{"formula": "barium arsenate (Ba₃(AsO₄)₂)", "sg": "#166", "case": "silicon on the arsenic site, under the most favorable growth conditions for the defect", "xc": "r2SCAN with HSE06 band edges", "remark": "further charges may be stable", "midgap formation energy [eV]": -0.11}
{"formula": "ordered AgGaTe₀.₅S₁.₅", "sg": "#5", "case": "(201̄) slab, terminated by Ag over S, from the bulk band edges", "xc": "DFT-HSE06", "ionisation energy [eV]": 5.96}
{"formula": "MnCu₃", "sg": "#221", "case": "In in dilute solid solution", "xc": "DFT-r2SCAN", "remark": "it replaces Mn", "ΔH_sol at saturation [eV]": 0.04, "ΔV [Å³ per solute atom]": 5.7}
{"formula": "chromium nitride (CrN)", "sg": "#71", "case": "(011) slab, terminated by a half-occupied layer of Cr over N, from the bulk band edges", "xc": "DFT-r2SCAN", "ionisation energy [eV]": 4.23}
{"formula": "YNb6Sn6", "sg": "P6/mmm", "case": "(0001) surface, ending in half a plane of Sn over Sn", "xc": "DFT-r2SCAN", "outward relaxation of surface Sn atoms relative to the slab center [Å]": 0.09}
{"formula": "L21 YAg₂In", "case": "(100) slab, terminated by a half-occupied layer of Ag over YIn", "xc": "DFT-r2SCAN", "half the trace of the surface stress tensor (tensile positive) [N/m]": 1.1}
{"formula": "Mg₃TeSe₂", "sg": "#9", "case": "selenium self-interstitial", "xc": "r2SCAN+rVV10 with HSE06 band edges", "double donor level (+/2+) above Ev [eV]": 0.56, "double donor level (+/2+) below Ec [eV]": 2.68, "donor level (0/+) above Ev [eV]": 0.69, "donor level (0/+) below Ec [eV]": 2.55, "transition level (2-/0) above Ev [eV]": 2.60, "transition level (2-/0) below Ec [eV]": 0.65}
{"formula": "carbon (C)", "sg": "#227", "case": "Siᵢ diffusion, diamond-cubic, neutral, unpaired electrons: 2", "xc": "DFT-r2SCAN", "remark": "If the spin changes on the way, to 0 unpaired electrons, the barrier in r2SCAN could be as low as 4.75 eV; If the spin changes on the way, to 0 unpaired electrons, the barrier in HSE06 could be as low as 4.83 eV, or lower if opposite spins part", "migration barrier for 3D diffusion [eV]": 6.55}
{"formula": "PuSe₂Br₂", "sg": "#2", "xc": "r2SCAN+rVV10", "ΔE_hull [meV per atom]": 44, "E_coh [eV per atom]": 3.74, "theoretical density [g/cm^3]": 6.07, "E_form (SOC) [eV per atom]": -1.330}
{"formula": "ordered Sn₀.₅Ge₀.₅Te", "sg": "#62", "case": "(100) slab, terminated by a half-occupied layer of Te over Ge, Sn, a half-occupied layer of Te, 2 Te, Sn, Ge, Ge, Sn, 2 Te and 2 Te", "xc": "r2SCAN+rVV10", "half the trace of the surface stress tensor (tensile positive) [N/m]": 0.4}
{"formula": "CaNi₂Ge₂", "sg": "#139", "case": "(101) slab, terminated by a half-occupied layer of Ca over Ni", "xc": "DFT-r2SCAN", "outward relaxation of surface Ca atoms relative to the slab center [Å]": -0.25}
{"formula": "Ti₂O(PO₄)₂", "sg": "#2", "case": "sulfur on the oxygen site, most favourable growth environment for this defect, position 2i, (x, y, z) = (0.13, 0.78, 0.98)", "xc": "r2SCAN with HSE06 band edges", "midgap formation energy [eV]": 0.62}
{"formula": "anti-bixbyite magnesium nitride", "case": "silicon on the nitrogen site, 8a (0, 0, 0)", "xc": "r2SCAN with HSE06 band edges", "remark": "further charges may be stable", "emission linewidth at room temperature for hole capture by the -1 charge state [eV]": 0.45}
{"formula": "barium tellurite (BaTeO₃)", "sg": "#11", "case": "(010) slab, terminated by O over BaTeO, from the bulk band edges", "xc": "DFT-HSE06", "ionisation energy [eV]": 6.51}
{"formula": "gamma-tristrontium tungstate", "case": "neutral oxygen vacancy, Wyckoff 4a, (x, y, z) = (0.34, 0.24, 0.17), O-rich chemical potentials", "xc": "DFT-r2SCAN", "formation energy before relaxation [eV]": 6.26, "change in total magnetization [Bohr magnetons]": 0.0}
{"formula": "4H-SiC", "sg": "P63mc", "case": "Ge on Si's site next to a vacancy of Si", "xc": "DFT-r2SCAN", "remark": "Ge_Si–v_Si(0) can rearrange into a lower defect; Ge_Si–v_Si can rearrange into a lower defect", "acceptor level (-/0) above Ev [eV]": 0.92}